First-principles data

According to vdW-DF-cx, LiHfPdAl (F-43m) has a bulk modulus of 125 GPa.